Crystal  Space group  Theory  Mass density [g cm⁻³]  Energy of cohesion [eV atom⁻¹]
Rb4Nb3VO12  I4mm  r2SCAN+rVV10  4.66  5.81